Q: What does PET-OMat-S+D3(BJ) (machine-learned potential) give for the (110) face of InP (indium(III) phosphide) (10.4 Å thick film)?
A: The γ_surf is 0.8 J m⁻².
In experiments on it, the surface energy is 0.86 J/m² (single crystal, (110) face, indentation bend fracture).

Task: estimate the DFT-HSE06 result for ZrAgAl (001) in Cmcm (10.8 Å thick film) (remark: doubtful: it includes the strain energy of another functional's geometry).
Answer: γ_surf 1.5 J m⁻²

Q: What does BEEF-vdW give for ScPd2In7 (100) in I4/mmm (6.8 Å thick film) (remark: doubtful: it includes the strain energy of another functional's geometry)?
A: The γ_surf is 0.7 J m⁻².

Task: estimate the DFT-PBEsol result for Sr2In3Bi2 (110) in C2/m (4.7 Å thick film).
Answer: γ_surf 0.5 J m⁻²

Task: estimate the DFT-r2SCAN result for GaAl4P2Sb3 (010) in Cm (4.2 Å thick film).
Answer: γ_surf 0.6 J m⁻²

Task: estimate the DFT-r2SCAN result for Sc4HfRu (110) in P4/mmm (9.0 Å thick film).
Answer: γ_surf 1.5 J m⁻²

Q: What does DFT-HSE06 give for CaPdMnGe2 (100) in I-4m2 (6.2 Å thick film) (remark: doubtful: it includes the strain energy of another functional's geometry)?
A: The γ_surf is 1.2 J m⁻².

Task: estimate the MACE-MPA-0 (machine-learned potential) result for the (110) surface of Tl2Cu2GeTe4 in Fmm2 (4.1 Å film) (remark: doubtful).
Answer: γ_surf 0.1 J m⁻²

Q: What does DFT-r2SCAN give for the (001) surface of LaIn3Bi2 in C2/c (18.4 Å film)?
A: The γ_surf is 0.3 J m⁻².

Task: estimate the r²SCAN+D3(BJ)-ATM result for ordered In0.6Ga0.4P (010) in Imm2 (10.1 Å thick film).
Answer: γ_surf 0.9 J m⁻²

Task: estimate the r²SCAN+rVV10 result for Ru2Co3 (100) in C2/m (3.6 Å thick film) (remark: doubtful: it includes the strain energy of another functional's geometry).
Answer: γ_surf 2.9 J m⁻²

Q: What does MACE-MPA-0 (machine-learned potential) give for ordered ZnS0.8Se0.2 (100) in I-4m2 (5.7 Å thick film)?
A: The γ_surf is 0.4 J m⁻².

Task: estimate the DFT-PBEsol result for the (001) surface of CaNiGa4 in Pmma (13.6 Å film).
Answer: γ_surf 0.8 J m⁻²

Q: What does r²SCAN+rVV10 give for SrRuAgP (100) in P4/nmm (7.9 Å thick film) (remark: doubtful: it includes the strain energy of another functional's geometry)?
A: The γ_surf is 1.3 J m⁻².

Q: What does DFT-HSE06 give for La4AsTe3 (10-10) in R-3m (3.8 Å thick film) (remark: doubtful: it includes the strain energy of another functional's geometry)?
A: The γ_surf is 0.8 J m⁻².

Q: What does DFT-r2SCAN give for RhPtNiGa (110) in F-43m (6.3 Å thick film) (remark: doubtful: it includes the strain energy of another functional's geometry)?
A: The γ_surf is 1.6 J m⁻².

Task: estimate the PBEsol+D3(BJ) result for RbPbTlBr6 (11-20) in P312 (11.3 Å thick film) (remark: doubtful: it includes the strain energy of another functional's geometry).
Answer: γ_surf 0.2 J m⁻²

Q: What does DFT-PBEsol give for LaNiCuGa (11-20) in R3m (6.3 Å thick film)?
A: The γ_surf is 1.3 J m⁻².

Task: estimate the DFT-r2SCAN result for NbNiGe (001) in I4/mmm (19.3 Å thick film).
Answer: γ_surf 2.0 J m⁻²

Q: What does DFT-r2SCAN give for Co3Pd (10-10) in P6_3/mmc (8.9 Å thick film)?
A: The γ_surf is 1.9 J m⁻².

Task: estimate the DFT (LDA) result for HfAu2Zn (110) in Fm-3m (6.9 Å thick film).
Answer: γ_surf 2.0 J m⁻²

Q: What does DFT (LDA) give for the (100) surface of Sc6Zr2O in C2/m (5.8 Å film) (remark: doubtful: it includes the strain energy of another functional's geometry)?
A: The γ_surf is 1.5 J m⁻².

Q: What does DFT-r2SCAN give for ordered Zr0.5Ti0.5Fe (110) in P4/mmm (4.3 Å thick film) (remark: doubtful)?
A: The γ_surf is 1.8 J m⁻².

Q: What does WC give for Na4TlI5 (100) in Immm (9.1 Å thick film) (remark: doubtful: it includes the strain energy of another functional's geometry)?
A: The γ_surf is 0.2 J m⁻².